According to r2SCAN+SOC, a neutral Cu-on-Pd antisite (site 2 of 7) in Pd14CuBi in Amm2 (32-atom cell, from the pure elements) has a formation energy E_f of -0.25 eV.
According to DD-RSH-CAM, a neutral S vacancy (site 4 of 7) in Cd3Zn4S7 in Cm (28-atom cell) has a calculated largest E_g near the Fermi energy of 2.851 eV and a calculated gap between the highest occupied and lowest unoccupied levels of 2.851 eV.
According to DFT-r2SCAN, a neutral Cu monovacancy (V_Cu) in CuPdHf in P4/nmm (24-atom cell) has a N(E) within ~0.4 eV of E_F of 0.350 states/eV per atom.
At the DFT-r2SCAN level, a substitutional Pd impurity at the Ni site (Pd_Ni) (site 3 of 3) in Ni7Sc in P-6m2 (1 in 21) shows a N(E) within ~0.4 eV of E_F of 1.066 states/eV per atom, a degree of spin polarisation around E_F of -67.00 %, a net spin magnetisation per cell of 10.1 Bohr magnetons and a maximum atom-resolved spin moment of 0.751 Bohr magnetons.
At the PBEsol+D3(BJ) level, the (11-20) facet of In4N3As in P3m1 (9.2 Å film) (remark: doubtful: it includes the strain energy of another functional's geometry) shows an E_surf of 1.02 J m-2.
According to HLE16, a (100) slab of NiRb2H4 (about 9 Å thick (on the ordered crystal's own axes)) has an EA of 2.09 eV.
At the r2SCAN+SOC level, a neutral Sc monovacancy (V_Sc) in CuScY in I4mm (27-atom cell, from the pure elements) (remark: doubtful: it includes the strain energy of another functional's geometry) shows a formation energy E_f of 1.41 eV.
At the DFT-PBEsol level, Sn8PtPd3 in Pm-3m shows a highest Γ-point phonon frequency of the simulation cell of 169.7 cm-1 and an E_mix (ref. PtSn2 and PdSn2, both Fm-3m) of 2.735 meV atom⁻¹.
At the DFT-r2SCAN level, Zn7Mg5Ge6O24 in P1 shows a calculated energy gap of 3.29 eV.
At the r2SCAN+SOC level, a neutral La-on-Al antisite (La_Al) in AlGa3La in I4mm (25-atom cell) shows a N(E) within ~0.4 eV of E_F of 0.407 states/eV per atom.
At the DFT-PBEsol level, Zr3TaCr8 in Cm shows a N(E) within ~0.4 eV of E_F of 0.744 states/eV per atom.
At the DFT-PBEsol level, SrAgZn2In in Imm2 shows a K_0 of 57 GPa.
According to DFT-PBEsol, Sb substituting for Se (site 2 of 3) in Cd5Zn2Se3Te4 in R3m (1 in 9) (remark: doubtful) has a net spin magnetisation per cell of 0.365 Bohr magnetons and a maximum atom-resolved spin moment of 0.047 Bohr magnetons.
According to DFT-HSE06, NiIr2Ca2 in Immm (remark: doubtful: it includes the strain energy of another functional's geometry) has an E_f of -0.35 eV per atom.
According to DFT-PBEsol, SnGe in P63mc has an E_f of 0.04 eV per atom.
According to DFT-HSE06, a neutral Au monovacancy (V_Au) in In4AuNi in P4/mmm (24-atom cell, from the pure elements) (remark: doubtful: it includes the strain energy of another functional's geometry) has a formation energy E_f of 1.31 eV.
At the DFT-HSE06 level, NaGeBiTe3 in P3m1 shows a lattice parameter along the a axis of 4.358 Å, a c-axis lattice parameter of 11.26 Å, a volumetric mass density of 6.162 g/cm3, a mean NN distance of 3.069 Å and a minimum nearest-neighbour distance of 2.902 Å.
At the r2SCAN+D4 level, a neutral Se monovacancy (V_Se) (site 1 of 5) in Ga5In3Se5S3 in P3m1 (64-atom cell, from the pure elements) shows a formation energy E_f of 3.33 eV.
According to DFT-PBEsol, a neutral native Ni interstitial (Ni_i) in Bi2NiTi6 in P31m (27-atom cell, from the pure elements) has a formation energy E_f of 0.13 eV.
At the DFT-r2SCAN level, Cd2Na2Rb2TeSe3 in Pm shows a V/N of 31.9 Å^3/atom.
At the DFT-r2SCAN level, a neutral Mo monovacancy (V_Mo) in MoNb3N4 in P-6m2 (32-atom cell, from the pure elements) shows a formation energy E_f of -0.39 eV.
At the DFT-HSE06 level, the (100) facet of GaIn2As2Sb in I-4m2 (6.4 Å film) (remark: doubtful: it includes the strain energy of another functional's geometry) shows an E_surf of 0.52 J m-2.
According to DFT-r2SCAN, Ti4CrN5 in I4/mmm (remark: not the ground state) has a V/N of 9.4 Å^3/atom.
At the DFT-r2SCAN level, a substitutional La impurity at the Sr site (La_Sr) in AgWSr2O6 in C2/m (1 in 6) shows a lattice parameter along the a axis of 10.20 Å, a lattice parameter b of 5.645 Å, a c-axis lattice parameter of 5.708 Å, an average nearest-neighbor distance at the 7-coordinate dopant site of 2.516 Å and a change in average atomic volume of 1.590 %.